Computed values

| Formula | Symmetry | System | Functional | Remark | Result |
|---|---|---|---|---|---|
| low-density amorphous InGaZnO₄ (5.53 g/cm³) | - | In atom (with a share of the trapped electrons; neighbours O at 2.06, 2.15 and 2.49 Å; nearest metal Zn at 2.56 Å; 1.89 Å from the defect) at an O vacancy holding one H (charge -1; as H on metal; the missing O was bonded to 1 In and 2 Zn; nearest metals Zn at 1.2 Å, In at 1.9 Å, Zn at 2.1 Å, Ga at 3.1 Å and Zn at 3.7 Å) | HSE06 ΔSCF on r2SCAN geometries | not checked against measurements; a learned potential made the glass; metals trap two of the electrons, and in HSE06 such forms are almost never as stable as charge +1; includes a lasting rearrangement of the glass; without the cell's charged background, about 0.2 eV higher per unit of positive charge | core-level In 3d binding-energy shift (relative to its element's mean in the defect-free film) -0.42 eV |
| clean TiN(100) | - | ordered monolayer of the carboxylic acid C11H5F17O2 (R-COOH → RCOO* + ½ H2, R = 1H,1H,2H,2H-perfluorodecyl), Γ = 3.2 molecules nm⁻², 2/cell | r2SCAN+rVV10 on rev-vdW-DF2 geometries | not checked against measurements | reaction energy per molecule (from the uncoated surface and the gas, negative if favourable) -3.28 eV; work function of the uncoated surface 2.79 eV |
| amorphous SiO₂ slab terminated with OH at an areal density of 4.1 nm⁻² | - | etch step (*O)SiCl3 + HCl(g) + H2O(g) → *OH + H2O(g) + SiCl4(g) (HCl breaking the last Si-O back bond, with H2O as the proton's relay; once the site has reacted with 2 HCl), Si site with initial bond lengths Si-O 1.61 Å and Si-Cl 2.01, 2.03, 2.04 Å, breaking the 1.61 Å bond, 1.45 nm² cell | HSE06-D3(BJ)//r2SCAN+rVV10 with a ωB97M-V cluster correction | not checked against measurements; one patch of a glass that a learned potential made; one site of one small amorphous model; the surface is metastable, as it has a lower form | reaction energy (from the separated reactants to the separated products) 0.35 eV; reaction energy (from the separated reactants to the adsorbed products, before desorption) -0.29 eV; desorption energy of both gaseous products 0.64 eV |
| bare Ru(0001) | - | C atom (in C4H10NSi; bonded to 3 H and C) of reacted SiH3(NEt2) (split into C4H10NSi (on Ru) and 3 × H (on Ru)), coverage 0.99 per nm² | r2SCAN ΔSCF on r2SCAN+rVV10 geometries | not checked against measurements; other products may be lower | initial-state part of the C 1s shift (relative to C bonded to 3 H and C in gaseous SiH3(NEt2), after adding the adsorbate-free surface's work function) 1.26 eV |
| SiMe3(NMe2) adsorbed on hydroxylated monoclinic HfO2(001), with 7.6 bridging OH per nm² | - | molecular adsorption, coverage 0.95 nm⁻² | ωB97M-V//r2SCAN+rVV10 | not checked against measurements | adsorption energy (negative if bound) -0.97 eV |
| CF on hydroxylated α-Al₂O₃(0001) with 15.3 bridging OH per nm² | - | molecular adsorption, coverage 0.73 nm⁻² | r2SCAN+rVV10 | - | net Bader charge on the adsorbate -0.20 e; vacuum level shift on adsorption 0.69 eV; magnitude of the adsorbate's Hirshfeld spin moment 0.82 μB |
| a-In-Ga-O (cation ratio In:Ga = 1:2) | - | Ga atom (bonded to 4 O; 3.02 Å from the defect) at an O vacancy holding one H (charge -1; as H on metal; the missing O was bonded to 2 In and 1 Ga; nearest metals Ga at 1.5 Å, In at 2.0 Å, In at 2.4 Å, Ga at 3.0 Å and Ga at 3.4 Å) | DFT (r2SCAN) | such values missed their lab check; a learned potential made the glass; metals trap two of the electrons, and in HSE06 such forms are almost never as stable as charge +1 | quadrupole coupling C_Q of ⁷¹Ga -14.4 MHz; field-gradient asymmetry η 0.69 |
| MgO | Fm-3m | nitrogen substituting for oxygen, charge +1, spin 1, about D3d symmetry, nucleus: O with 6 Mg at 2.08 to 2.11 Å, 2.98 Å from the atom with the most spin, mean of 6 alike | r2SCAN on HSE06 geometries | in a test radical the isotropic part was over 25% off the all-electron value | isotropic ¹⁷O hyperfine coupling a -0.08 MHz; axial ¹⁷O hyperfine coupling b (A∥ = a + 2b) -1.56 MHz |
| clean Mo(110) | - | reaction Mo(NtBu)2(NMe2)2 → Mo(NtBu)(NMe2)2* + NtBu* (Mo(NtBu)2(NMe2)2 = bis(tert-butylimido)bis(dimethylamido)molybdenum) at a full inhibitor layer of ethanol (bound by EtOH → C2H5O* + ½ H2; 5.9 per nm²), less one molecule per cell,, surface cell area 1.54 nm² | r2SCAN+rVV10 | not checked against measurements; a higher saddle may lie on the way; a lower path may exist; from a constrained structure, not a true saddle; the reference layer relaxed to a lower form | transition-state energy (relative to the separated reactants) 3.33 eV; activation barrier (from the adsorbed state) 4.10 eV; shift of the transition-state energy by the inhibitor (inhibited less uninhibited surface, each at its best site) 8.16 eV |
| splitting of adsorbed H₂ into 2 hydrogen adatoms on the (111) surface of iridium precovered with 1.2 ethylcyclopentadienyl ligands per square nanometer | - | supercell area of 1.61 nm² | RPBE//rev-vdW-DF2 | not checked against measurements | reaction energy (each species adsorbed separately) -0.44 eV |
| Si(111), with one F on each top Si atom | - | Hf atom (in Cl3Hf; bonded to 3 Cl, and to 2 F of the surface) of reacted HfCl4 (split into Cl3FHf (with F from the slab, on F) and Cl (on Si)), coverage 0.87 per nm² | PBEsol ΔSCF on r2SCAN+rVV10 geometries | not checked against measurements; an idealized termination; other products may be lower; less sure for a transition metal in a compound | core-level Hf 4f7/2 binding-energy shift (relative to Hf bonded to 4 Cl in gaseous HfCl4) -0.67 eV |
| clean CoSi₂(111) surface with Si–Co–Si trilayer termination | - | Cl atom (bonded to Ti; Cl-Ti 2.24 Å) of intact adsorbed TiCl4, 0.91 nm⁻² coverage | r2SCAN ΔSCF on r2SCAN+rVV10 geometries | not checked against measurements; at best metastable, as a reacted form is lower | core-level Cl 2p3/2 binding-energy shift (relative to Cl bonded to Ti in gaseous TiCl4, after adding the adsorbate-free surface's work function) -2.88 eV; initial-state part of the Cl 2p3/2 shift (relative to Cl bonded to Ti in gaseous TiCl4, after adding the adsorbate-free surface's work function) -0.69 eV; final-state (screening) part of the Cl 2p3/2 shift (relative to Cl bonded to Ti in gaseous TiCl4, after adding the adsorbate-free surface's work function) -2.19 eV |